compound, space group, case, theory, remark, result
(001) monoclinic Rb2MoO2S2 surface, C2/c, 8.4 Å film, sX-LDA, -, CBM depth below vacuum 3.21 eV
Ti3Fe8Pt, P3m1, "neutral Fe vacancy (site 2 of 4), 36-atom cell, from the pure elements", r2SCAN+rVV10, doubtful: it includes the strain energy of another functional's geometry, E_form 1.08 eV
(10-10) hexagonal ScS surface, P63/mmc, 9.2 Å film, DFT-PBEsol, -, surface energy σ 1.02 J m⁻²
trigonal La2Pt3PdSn2, P3m1, "neutral La-site vacancy (V(La)) (8-fold site), 32-atom cell, from the pure elements", DFT-r2SCAN, doubtful, E_form 4.18 eV
monoclinic HfTiN, C2/m, -, DFT-r2SCAN, -, volume per atom 13.9 A^3/atom
SrRh2Zn2, I4/mmm, "neutral Rh vacancy (4-fold site), 30-atom cell", DFT-HSE06, "doubtful: the average over energy may be far from the value at the Fermi level itself, and can even change the other way", mean density of states in a window of roughly ±0.4 eV centred on EF 0.327 states/eV per atom
(100) orthorhombic In4PAs3 surface, Pmn21, 8.5 Å film, r2SCAN+D3(BJ)-ATM+SOC, doubtful: it includes the strain energy of another functional's geometry, surface energy σ 0.71 J m⁻²
(11-20) trigonal Sr2CN2F2 surface, P-3m1, 10.0 Å film, DFT-r2SCAN, -, calculated energy gap 3.28 eV
(11-20) rhombohedral MgBiO3 surface, R-3, 8.4 Å film, DFT-PBEsol, -, CBM depth below vacuum 5.14 eV
(100) orthorhombic CdZnO2 surface, Pna21, 14.7 Å film, DFT-PBEsol, -, CBM depth below vacuum 5.31 eV
tetragonal La2AgBi, P4/mmm, "neutral La self-interstitial (La(i)), 32-atom cell, from the pure elements", DFT-HSE06, doubtful: it includes the strain energy of another functional's geometry, E_form 2.47 eV
orthorhombic NbW2MoS8, Imm2, "Sb substituting for W (Sb(W)), 1 in 4", GFN1-xTB (tight binding), doubtful: it relaxed to a cell whose proportions differ from the given one's by over 8%, mean density of states in a window of roughly ±0.4 eV centred on EF 0.561 states/eV per atom
CdHgTe2, Pnma, "(001) surface, 12.1 Å film", DFT-PBEsol, -, CBM depth below vacuum 3.97 eV
rhombohedral Li2BaMg2Si2, R-3m, -, DFT (LDA), -, mean density of states in a window of roughly ±0.2 eV centred on EF 0.140 states/eV per atom
hexagonal Hf2S, P63/mmc, -, HSE03, -, mean density of states in a window of roughly ±0.4 eV centred on EF 0.369 states/eV per atom
Ba4AsSe2, Cmcm, "(010) surface, 15.1 Å film", DFT-r2SCAN, -, work function φ 2.38 eV
(010) monoclinic Ba2GaSnAs surface, P21/m, 4.6 Å film, DFT-HSE06, -, CBM depth below vacuum 2.24 eV
(101) tetragonal HfTi2Zn3 surface, P4/mmm, 12.0 Å film, DFT-PBEsol, -, work function φ 3.97 eV
orthorhombic CsK2Br3, Immm, "neutral Br-site vacancy (V(Br)) (site 2 of 2), 30-atom cell", DFT-HSE06, -, calculated widest gap in the density of states around EF 4.372 eV; calculated gap between the highest occupied and lowest unoccupied levels 0.352 eV; total magnetic moment per cell 1 μB; maximum local spin moment 0.024 μB
(100) tetragonal BaIr2GaSn surface, P4/nmm, 8.9 Å film, DFT-HSE06, doubtful: it includes the strain energy of another functional's geometry, surface energy σ 1.00 J m⁻²
(10-10) trigonal Ir5Pd surface, P-3m1, 7.0 Å film, BLYP, doubtful: it includes the strain energy of another functional's geometry, surface energy σ 2.07 J m⁻²
In4Se3S, -, "Sb substituting for Se (Sb(Se)) (site 3 of 3) in a sheet, 1 in 12", DFT-PBEsol, doubtful, ionization energy 5.76 eV
Zr2N2O, I4/mmm, "(101) surface, 3.8 Å film", r2SCAN+D3(BJ)-ATM+SOC, -, CBM depth below vacuum 1.92 eV
(10-11) rhombohedral Co4Pd surface, R-3m, 4.4 Å film, DFT-HSE06, "doubtful: the cells may be in different spin or electronic states, so their differences needn't come from the stated change", net magnetic moment μ 1.68 Bohr magnetons per atom
orthorhombic Cu2InSb, Pmc21, -, MACE-MPA-0 (machine-learned potential), -, volume per atom 18.8 A^3/atom
Mg2SeI2, -, "Te substituting for Se (Te(Se)) in a sheet, 1 in 7", DFT-r2SCAN, -, calculated widest gap in the density of states around EF 3.146 eV; calculated gap between the highest occupied and lowest unoccupied levels 3.146 eV
CuInSnTe2Se2, P1, -, DFT-PBEsol, -, formation energy from the elements -0.26 eV atom⁻¹
(110) cubic CoNiZnGe surface, F-43m, 8.1 Å film, r2SCAN+rVV10, -, net magnetic moment μ 0.36 Bohr magnetons per atom
Ba2CdZnO2S2, P3m1, "(11-20) surface, 8.2 Å film", SevenNet-0+D3(BJ) (machine-learned potential), -, surface energy σ 0.60 J m⁻²
monoclinic Ta2ZnBr6, C2/m, -, DFT (LDA), doubtful: it includes the strain energy of another functional's geometry, formation energy from the elements -1.00 eV atom⁻¹
hexagonal VSe2, P63/mmc, "Sb substituting for Se (Sb(Se)) (site 1 of 2), 12.5% Sb", r2SCAN+D3(BJ), -, mean density of states in a window of roughly ±0.4 eV centred on EF 0.471 states/eV per atom; spin polarization P close to the Fermi level 33.72 %; total magnetic moment per cell 4.385 μB; maximum local spin moment 1.419 μB
trigonal SiTe, P-3m1, -, HSEsol, doubtful, mean density of states in a window of roughly ±0.4 eV centred on EF 0.131 states/eV per atom